Computed values

- aqueous reaction HfF3-OSi(OH)3 + F⁻ (Hf–O cleavage, Hf silicate cluster model), 1 M etchant, 3 more waters treated explicitly, bond from the metal to the incoming group forms first: ωB97M-V/SMD//B3LYP-D4 (remark: this method missed its lab check; rough, as its top isn't a saddle; the metal has fewer neighbors than in many solids, so may react far more easily than its film; the metal may hold too few waters; ωB97M-V's barriers on metals are below measured ones; forms with a further bridge, which can be much lower, were left out) gas-phase electronic energy component of the Gibbs free energy of activation at 25 °C 12.0 kJ/mol, ΔΔG‡_solv (continuum model, 25 °C) 56.7 kJ/mol, ZPE contribution to ΔG‡ at 25 °C -6.1 kJ/mol, thermal correction to ΔH‡ at 25 °C (ZPE not included) -0.4 kJ/mol, entropy correction (-TΔS) to the Gibbs activation energy at 25 °C -2.0 kJ/mol
- Ru2Si (space group Pnma), substitutional Si on the Ru sublattice paired with a single Ru vacancy: PBEsol (remark: not checked against measurements) binding energy E_b for Ru vacancy and Si on Ru's site (energy cost of separating the pair) 0.08 eV
- clean α-Al2O3(0001) slab, surface O atom (bonded to H and 3 Al; donating an H bond to O; 0.1 Å below the adsorbate-free surface's top heavy atom) beside reacted hexafluoroacetylacetone (enol) (split into C5HF6O2 (on Al) and H (on O)), coverage 0.73 × 10¹⁴ cm⁻²: r²SCAN ΔSCF on r²SCAN+rVV10 geometries (remark: its lab check passed, but had no case like this; other products may be lower) O 1s binding energy (referenced to the vacuum level of the adsorbate-free surface, calibrated to one measured line) 538.16 eV, O 1s BE shift from the substrate signal 2.82 eV, initial-state contribution to the substrate-referenced oxygen 1s binding-energy shift 2.08 eV, final-state component of the O 1s CLS (referenced to the substrate line) 0.74 eV
- N2H4(ads) → 2 NH2(ads) on Ru(0001) with 11.8 preadsorbed O atoms per nm², in-plane cell area 1.02 nm²: harmonic transition-state theory on optB88-vdW//rev-vdW-DF2 (remark: the same calculation in rev-vdW-DF2 missed its lab check on clean surfaces' barriers; the layer rearranges into a higher form than its reference, and a lower one may exist) decadic logarithm of the forward rate coefficient in s⁻¹ at 200 °C 3.5, decadic logarithm of the forward rate coefficient in s⁻¹ at 300 °C 5.1, decadic logarithm of the forward rate coefficient in s⁻¹ at 400 °C 6.2, base-10 logarithm of the per-site reverse rate constant in s⁻¹ at 300 °C and unit coverages -1.2
- surface decomposition of HCN* to CN* + H* on the Si termination of CoSi2(111): harmonic transition-state theory on r²SCAN+rVV10//rev-vdW-DF2 (remark: the same calculation in rev-vdW-DF2 missed its lab check on barriers) decadic logarithm of the forward rate coefficient in s⁻¹ at 200 °C 1.3, decadic logarithm of the forward rate coefficient in s⁻¹ at 300 °C 3.4, decadic logarithm of the forward rate coefficient in s⁻¹ at 400 °C 4.9, base-10 logarithm of the per-site reverse rate constant in s⁻¹ at 300 °C and unit coverages 4.1, log10 of the reaction probability per gas-surface collision at 300 °C -0.2
- Si(100) (2×1) reconstructed surface with every dimer atom capped by one H, reaction Si-H* + RuCpEt(CO)2 → Si-Et* + RuH(C5H5)(CO)2 (RuCpEt(CO)2 = dicarbonyl(cyclopentadienyl)(ethyl)ruthenium), 1.18 nm² periodic slab, gas held at 10 Pa: transition-state theory on rev-vdW-DF2//r²SCAN+rVV10 (remark: this method missed its lab check on sticking probabilities; a lower path may exist; with estimated vibrations) base-10 logarithm of the unimolecular rate constant from the adsorbed state in s⁻¹ at 250 °C -5.9
- clean tungsten (110) surface, reaction HfCp(NMe2)3 → C11H22HfN3* + H* (by C-H scission; HfCp(NMe2)3 = (cyclopentadienyl)tris(dimethylamido)hafnium) at a full inhibitor layer of methanesulfonic acid (bound by MeSO3H → CH3SO3* + ½ H2; 6.1 per nm²), less one molecule per cell,, 1.48 nm² periodic slab, gas held at 10 Pa: transition-state theory on optB88-vdW//r²SCAN+rVV10 (remark: not checked against measurements; a lower path may exist; the inhibitors move aside, over an unknown barrier; with estimated vibrations) Arrhenius activation energy of the reaction from the adsorbed state at 250 °C 2.41 eV, base-10 logarithm of the unimolecular rate constant from the adsorbed state in s⁻¹ at 250 °C -15.0, log10(k_rev/s⁻¹) at 250 °C 9.6, log10 of the fraction of impinging molecules that react at 250 °C -25.2
- NbRuB (space group Pmma), r2SCAN structure, axes b < c < a: PBEsol + Boltzmann transport with a constant mean free path (remark: the same calculation in r2SCAN missed its lab check; a component's sign depends on the scattering that is assumed; so anisotropic that a polycrystal's value can lie far from the mean) ordinary Hall effect (OHE) coefficient in a weak a-axis magnetic field at 295 K (negative for electrons) -0.226 ×10⁻¹⁰ m³/C, ordinary Hall effect (OHE) coefficient in a weak b-axis magnetic field at 295 K (negative for electrons) -10.1 ×10⁻¹⁰ m³/C, normal Hall coefficient at 295 K in a weak magnetic field parallel to c (negative for n-type conduction) -2.92 ×10⁻¹⁰ m³/C, 295 K ordinary Hall coeff. (low field, avg. over directions, − for electrons, + for holes) -4.40 ×10⁻¹⁰ m³/C
- amorphous Si40O70 cell representing SiOₓ at x = 1.75, reaction Si-O + H2O → Si-OH + H-O of one molecule with one Si-O bond, avg. over 3 typical bond sites: r²SCAN+rVV10 (remark: barely checked against measurements; the glass is a bond-switching model; probably about 0.2 eV too low, to judge by coupled cluster on molecules; a higher saddle may lie on the way; at some sites a higher saddle may lie on the way) energy of the transition state with respect to the separated reactants (free molecule and glass) 1.28 eV, ΔE‡ relative to the molecule's lowest minimum beside the bond 1.80 eV
- (110)-cut slab of B1-MgO (Fm-3m) with 10 cationic layers and vacuum on both sides, 2×2 lateral supercell (A = 50 Å²), top and bottom surfaces each carrying 3 H2O: r²SCAN on r²SCAN+rVV10 geometries (remark: the same calculation in r2SCAN+rVV10 missed its lab check) surface energy σ (mean of both faces, relative to the crystal and free H2O at 0 K) 0.2 J/m², ΔE per adsorbed H2O with respect to the clean film (negative when adsorption is favored) -2.361 eV
- F on O's site in amorphous In-Ga-Zn oxide (In:Ga:Zn = 3:1:1), at an O site originally bonded to Zn at 1.91 Å, Zn at 1.94 Å, In at 2.10 Å, Fermi level at the conduction band minimum, against ½F2 and ½O2: HSE06 (remark: a learned potential made the glass; not checked against measurements; one site in one model; may include the glass's own relaxation) E_f (q = +1) -1.34 eV
- clean copper (111) surface, reaction Ru(tmm)(CO)3 → Ru(CO)3* + tmm* (Ru(tmm)(CO)3 = tricarbonyl(trimethylenemethane)ruthenium) at a full inhibitor layer of 1-hexyne (bound by BuCCH → C6H9* + ½ H2; 6.1 per nm²), A = 1.48 nm² per cell: optB88-vdW//r²SCAN+rVV10 (remark: not checked against measurements; from a constrained structure, not a true saddle; the inhibitors move aside, over an unknown barrier) ΔE‡ relative to the separated reactants 4.22 eV, activation energy from the adsorbed state 4.60 eV, ΔE‡ shift of the TS level by the inhibitor (inhibited − uninhibited, best site on each) 4.32 eV